First-principles data

formula  system  method  remark  mean energy of the Ce f level in the conduction band (above the valence band edge) [eV]  bottom of the Ce f level in the conduction band (above the valence band edge) [eV]  top of the Ce f level in the conduction band (above the valence band edge) [eV]  filling of the Ce f level in the conduction band [%]  share on Ce of the Ce f level in the conduction band [%]
rutile GeO2 (P42/mnm) with Ce on 6.25% of the Ge sites (2.2×10²¹ cm⁻³)  periodic array of neutral dopants, at the undoped r2SCAN lattice, site symmetry mmm, no spin-orbit coupling  HSE06 on r2SCAN geometries  not checked against measurements; another form is close in energy, and other methods may prefer it  4.86  4.57  5.37  0.0  90